DFT results

We ran vdW-DF2 on K₄ZnSb₂ [R-3m, No. 166] (biaxial ε∥ = +2%, (10-10) plane) (remark: without LO-TO splitting) and found that its highest zone-center phonon is 232 cm-1.
We ran PET-OMat-S (machine-learned potential) on Zr5Al [Cmmm] and found that its bulk modulus is 86 GPa.
When W4SeTe7 [Cm] (-1.6% uniaxial strain along [001]) is calculated with r²SCAN+rVV10, the theoretical band gap is 0.95 eV.
We ran WC on Pb2CdSn2S5 [R-3m] (+0.75% biaxial strain in the (0001) plane) and found that its volume is 24.3 Å³/atom.
When ScAl₂Si₂ [P-3m1, No. 164] is calculated with DFT (LDA), the volume is 17.8 Å³/atom.
When LiRbNa₂S₂ [P4mm, No. 99] is calculated with AM05, the electron effective mass is 0.32 m_e.
When Ca₂BiSbO₆ [R-3, No. 148] is calculated with AFQMC, the cohesive energy is 4.769 eV/atom.
When SnC [R3m, No. 160] is calculated with r²SCAN+rVV10, the theoretical band gap is 1.05 eV.
When NiPt [R-3m, No. 166] (biaxial ε∥ = +1.5%, (10-10) plane) is calculated with DFT-PBEsol, the volume is 13.2 Å³/atom.
When pseudocubic Si3P4 [P-43m] is calculated with DFT-PBEsol, the Poisson's ratio (Hill average) is 0.198, the longitudinal speed of sound in a polycrystal is 7.409 km/s, the transverse speed of sound in a polycrystal is 4.545 km/s and the elastic Debye temperature is 567.8 K.
When Co5Si [Cmmm] is calculated with DFT (r2SCAN) (remark: doubtful), the volume is 10.9 Å³/atom.
We ran DFT-PBEsol on SrZn2O3 [Cmmm] (remark: doubtful) and found that its hole mass (harmonic mean over directions) is 0.861 m_e.
We ran DFT (r2SCAN) on Mg₅SSeTe₃ [R3m, No. 160] and found that its hole mass (harmonic mean over directions) is 0.535 m_e.
We ran DFT (r2SCAN) on Ti₂Ru₃Al [P4/mmm, No. 123] (under biaxial strain of +3.6% in the (001) plane, other dimensions fixed) (remark: doubtful) and found that its density of states within about 0.2 eV of the Fermi level is 0.479 states/eV per atom.
When Li2MgZnAs2 [P-4m2] is calculated with PET-OMat-S (machine-learned potential), the shear modulus (Hill average) is 40.31 GPa, the Young's modulus (Hill average) is 95.93 GPa, the elastic constant C11 is 107.0 GPa, the elastic constant C12 is 22.79 GPa, the elastic constant C13 is 25.95 GPa and the elastic constant C33 is 100.6 GPa.
When Ca₂PtRh₃ [R-3m, No. 166] is calculated with PET-OMat-S (machine-learned potential) (remark: without LO-TO splitting), the highest zone-center phonon is 244 cm-1.